Q: What does an optimally tuned hybrid with spin-orbit coupling give for SrGeTeO6 in #149?
A: The calculated band-gap energy is 6.3 eV.

Q: What does MPB, on r2SCAN with the gap of HSE06 give for CuZn2GaS4 in #121?
A: The minimum center-to-center spacing of two waveguides at a wavelength of 1310 nm is 1487 nm.

Task: estimate the r²SCAN result for the (201) face of Zr2Ti2N3 in #12.
Answer: work function φ 3.4 eV

Task: estimate the r²SCAN result for Ba3Sb2O6 in #2.
Answer: formation energy from the elements -2.4 eV atom⁻¹

Q: What does B3LYP give for KAlTe2 in #140 (remark: without LO-TO splitting)?
A: The top zone-centre optical mode is 340 cm-1.

Q: What does r2SCAN+rVV10 give for the (011) face of LiLa3Ti4O12 in #8?
A: The surface energy per unit area is 1.5 J/m2.

Q: What does r²SCAN give for LuGaO3 in #185?
A: The LTC in the direction of easiest heat flow at 300 K from the phonon Boltzmann equation at the r2SCAN level is 17.03 W/(m·K).

Task: estimate the r2SCAN+rVV10, averaged at 300 K result for scheelite-type SrMoO4 in I41/a.
Answer: ⟨m_h*⟩ 3.43 m0